Relaxed structures from a DFT study of N on O's site next to N on O's site in La2O3 (P-3m1); at a 6-fold site of O and a 4-fold site of O

They can include metastable forms, forms that only their symmetry keeps from distorting, and reference structures, such as a clean host or a free molecule. Many lattices were held, and may come from another functional. Learned potentials proposed many of the starting structures, and made any amorphous part.

A supercell with the defect (28 La, 2 N and 40 O atoms, charge +2, net moment 2 μB), relaxed in r2SCAN:
70
Lattice="9.8381 -3.408 0 1.9676 -10.224 -6.127 -1.9676 10.224 -6.127" pbc="T T T"
N 9.708 -3.329 -12.165
La 7.813 -4.538 -10.668
La 2.015 -1.167 -10.696
La 5.944 -1.135 -10.747
La -0.025 2.36 -10.687
O 9.812 -5.688 -10.133
O 3.955 -2.297 -10.13
O 7.883 -2.264 -10.075
O 5.874 1.126 -10.127
O 1.965 1.151 -10.142
O 9.836 -7.956 -8.3
O 6.026 -7.839 -8.285
O 3.929 -4.554 -8.331
O 7.861 -4.507 -8.267
O 5.905 -1.171 -8.33
O 1.963 -1.138 -8.254
O 7.837 2.119 -8.326
O -0.005 2.29 -8.283
O 3.927 2.267 -8.322
La 9.808 -5.695 -7.677
La 3.952 -2.302 -7.672
La 1.962 1.163 -7.686
La 7.887 -9.111 -7.614
La 1.965 -5.662 -7.628
La 5.901 -5.594 -7.587
La 7.872 -2.227 -7.592
La 5.853 1.056 -7.639
La 7.696 4.269 -7.576
La 0.012 4.55 -7.601
La 3.927 4.528 -7.623
O 5.88 -10.249 -6.276
O -0.013 6.819 -6.251
O 3.976 -6.77 -6.203
O 5.892 3.316 -6.183
O 3.891 6.857 -6.183
O 9.863 -10.183 -6.089
O 1.99 -3.381 -6.116
O 5.784 -3.346 -6.092
O 7.826 -0.054 -6.1
O 0.023 -0.002 -6.072
O 3.937 -0.031 -6.123
O 1.979 3.316 -6.082
O 7.979 -6.734 -6.036
La 1.959 -1.129 -4.871
La 5.925 -7.91 -4.594
La 9.847 -7.949 -4.624
La 7.939 -4.577 -4.559
La 5.861 -1.155 -4.583
La 0.026 2.226 -4.581
La 3.942 2.249 -4.61
La 7.848 2.21 -4.591
La 1.959 5.632 -4.613
La 3.935 -4.455 -4.548
O 5.905 -5.651 -3.955
O 7.862 -2.292 -3.955
O -0.008 4.526 -3.982
O 3.923 4.546 -3.971
O 2.01 -5.634 -3.933
O 5.894 1.106 -3.935
O 9.986 -5.657 -3.805
O 2.032 1.015 -3.822
O 3.755 -2.163 -3.749
O 5.917 -1.153 -2.152
O 0.011 2.296 -2.156
O 7.865 -4.581 -2.132
O 3.96 -4.547 -2.117
La 7.853 -2.265 -1.561
La 2.106 1.424 -1.462
La 4.018 -2.315 -1.37
N 0.774 -0.448 -0.611

A supercell with the defect (28 La, 2 N and 40 O atoms, charge +2, net moment 2 μB), relaxed in HSE06:
70
Lattice="9.8381 -3.408 0 1.9676 -10.224 -6.127 -1.9676 10.224 -6.127" pbc="T T T"
N 9.684 -3.313 -12.153
La 2.01 -1.166 -10.697
La 5.941 -1.132 -10.735
La -0.035 2.362 -10.673
La 7.814 -4.529 -10.646
O 9.806 -5.691 -10.134
O 3.947 -2.297 -10.139
O 7.875 -2.259 -10.06
O 5.866 1.126 -10.127
O 1.961 1.155 -10.147
O 9.834 -7.958 -8.303
O 6.024 -7.836 -8.281
O 3.922 -4.555 -8.339
O 7.858 -4.502 -8.257
O 5.896 -1.167 -8.332
O 1.957 -1.135 -8.273
O 7.834 2.116 -8.329
O -0.01 2.292 -8.278
O 3.92 2.265 -8.325
La 9.81 -5.695 -7.682
La 3.943 -2.302 -7.681
La 1.958 1.158 -7.694
La 7.882 -9.116 -7.628
La 1.961 -5.666 -7.641
La 5.89 -5.592 -7.597
La 7.862 -2.217 -7.598
La 5.85 1.058 -7.646
La 7.696 4.264 -7.574
La 3.933 4.522 -7.635
La 0.012 4.559 -7.617
O 5.876 -10.261 -6.3
O -0.013 6.825 -6.278
O 3.983 -6.78 -6.226
O 5.901 3.306 -6.201
O 3.895 6.864 -6.19
O 9.865 -10.176 -6.08
O 1.992 -3.36 -6.119
O 5.747 -3.337 -6.098
O 7.805 -0.061 -6.102
O 0.047 -0.009 -6.062
O 3.922 -0.036 -6.122
O 1.982 3.309 -6.068
O 8.002 -6.725 -6.022
La 1.965 -1.131 -4.856
La 9.842 -7.95 -4.618
La 5.921 -7.907 -4.581
La 5.864 -1.157 -4.581
La 0.031 2.221 -4.575
La 3.934 2.25 -4.598
La 7.839 2.204 -4.58
La 1.957 5.628 -4.603
La 7.954 -4.59 -4.549
La 3.94 -4.447 -4.539
O 5.909 -5.654 -3.958
O 7.865 -2.301 -3.964
O -0.013 4.528 -3.988
O 3.924 4.55 -3.969
O 2.013 -5.632 -3.936
O 5.888 1.107 -3.935
O 9.989 -5.659 -3.794
O 2.034 1.02 -3.811
O 3.766 -2.171 -3.742
O 5.931 -1.151 -2.161
O 0.008 2.3 -2.164
O 3.968 -4.558 -2.119
O 7.866 -4.586 -2.136
La 7.855 -2.271 -1.578
La 2.103 1.425 -1.461
La 4.041 -2.325 -1.37
N 0.747 -0.435 -0.59

A supercell with the defect (28 La, 2 N and 40 O atoms, charge +2, net moment 2 μB), relaxed in PBEsol:
70
Lattice="9.8381 -3.408 0 1.9676 -10.224 -6.127 -1.9676 10.224 -6.127" pbc="T T T"
N 9.675 -3.306 -12.137
La 2.011 -1.165 -10.698
La 5.939 -1.128 -10.736
La -0.042 2.362 -10.671
La 7.816 -4.528 -10.644
O 9.807 -5.695 -10.134
O 3.95 -2.299 -10.136
O 7.87 -2.258 -10.052
O 5.866 1.128 -10.119
O 1.961 1.158 -10.147
O 9.832 -7.962 -8.307
O 6.02 -7.838 -8.283
O 3.919 -4.554 -8.345
O 7.862 -4.503 -8.259
O 5.894 -1.164 -8.335
O 1.956 -1.134 -8.281
O 7.836 2.118 -8.33
O -0.013 2.293 -8.277
O 3.918 2.267 -8.33
La 9.813 -5.699 -7.682
La 3.943 -2.301 -7.68
La 1.958 1.159 -7.694
La 7.879 -9.118 -7.627
La 1.962 -5.668 -7.64
La 5.886 -5.59 -7.597
La 7.856 -2.216 -7.596
La 5.851 1.063 -7.643
La 7.701 4.265 -7.571
La 3.937 4.523 -7.633
La 0.014 4.562 -7.616
O 5.884 -10.26 -6.298
O -0.011 6.821 -6.279
O 3.983 -6.771 -6.237
O 5.901 3.303 -6.209
O 3.894 6.863 -6.201
O 9.863 -10.176 -6.07
O 1.991 -3.357 -6.123
O 5.747 -3.336 -6.112
O 7.792 -0.062 -6.102
O 0.055 -0.012 -6.053
O 3.914 -0.032 -6.122
O 1.986 3.309 -6.064
O 8.006 -6.727 -6.015
La 1.966 -1.13 -4.86
La 9.842 -7.95 -4.62
La 5.924 -7.905 -4.582
La 7.961 -4.593 -4.551
La 5.866 -1.157 -4.584
La 0.034 2.217 -4.576
La 7.837 2.201 -4.582
La 3.929 2.25 -4.599
La 1.954 5.627 -4.606
La 3.941 -4.447 -4.542
O 5.911 -5.652 -3.955
O 7.866 -2.302 -3.961
O -0.015 4.524 -3.984
O 3.924 4.552 -3.962
O 2.014 -5.63 -3.929
O 5.884 1.107 -3.931
O 9.988 -5.664 -3.796
O 3.776 -2.176 -3.751
O 2.032 1.025 -3.811
O 5.933 -1.152 -2.165
O 0.007 2.297 -2.166
O 3.969 -4.558 -2.124
O 7.871 -4.587 -2.141
La 7.856 -2.275 -1.575
La 2.101 1.423 -1.455
La 4.047 -2.329 -1.371
N 0.741 -0.432 -0.58

A supercell with the defect (28 La, 2 N and 40 O atoms, charge +2, net moment 2 μB), relaxed in RPBE:
70
Lattice="9.8381 -3.408 0 1.9676 -10.224 -6.127 -1.9676 10.224 -6.127" pbc="T T T"
N 9.707 -3.324 -12.164
La 7.815 -4.536 -10.668
La 2.012 -1.164 -10.699
La 5.944 -1.137 -10.748
La -0.026 2.36 -10.689
O 9.812 -5.692 -10.137
O 3.951 -2.297 -10.136
O 7.883 -2.264 -10.075
O 5.87 1.124 -10.136
O 1.966 1.154 -10.148
O 9.835 -7.958 -8.298
O 6.031 -7.834 -8.279
O 3.929 -4.553 -8.333
O 7.862 -4.504 -8.261
O 5.902 -1.171 -8.33
O 1.96 -1.135 -8.26
O 7.836 2.112 -8.329
O -0.005 2.289 -8.279
O 3.926 2.269 -8.321
La 9.809 -5.696 -7.677
La 3.948 -2.302 -7.672
La 1.963 1.163 -7.685
La 7.886 -9.116 -7.612
La 1.966 -5.663 -7.628
La 5.899 -5.59 -7.583
La 7.87 -2.224 -7.589
La 5.852 1.055 -7.638
La 7.703 4.264 -7.575
La 3.932 4.53 -7.621
La 0.012 4.55 -7.601
O 5.874 -10.254 -6.291
O -0.015 6.826 -6.268
O 3.978 -6.767 -6.206
O 5.895 3.311 -6.185
O 3.894 6.855 -6.18
O 9.863 -10.183 -6.089
O 1.992 -3.379 -6.118
O 5.772 -3.341 -6.091
O 7.82 -0.057 -6.102
O 0.029 -0.001 -6.065
O 3.934 -0.031 -6.121
O 1.981 3.308 -6.074
O 7.99 -6.726 -6.028
La 1.959 -1.128 -4.862
La 5.925 -7.905 -4.593
La 9.846 -7.949 -4.628
La 7.948 -4.58 -4.558
La 5.859 -1.158 -4.584
La 0.03 2.223 -4.581
La 3.939 2.249 -4.61
La 7.843 2.206 -4.59
La 1.961 5.632 -4.614
La 3.936 -4.451 -4.547
O 5.908 -5.648 -3.958
O 7.862 -2.293 -3.96
O -0.009 4.528 -3.99
O 3.926 4.547 -3.974
O 2.012 -5.634 -3.937
O 5.891 1.104 -3.937
O 9.994 -5.657 -3.798
O 2.036 1.011 -3.812
O 3.749 -2.162 -3.741
O 5.918 -1.154 -2.152
O 0.01 2.297 -2.156
O 3.962 -4.551 -2.114
O 7.868 -4.58 -2.13
La 7.853 -2.266 -1.561
La 2.11 1.421 -1.459
La 4.011 -2.313 -1.369
N 0.772 -0.45 -0.62
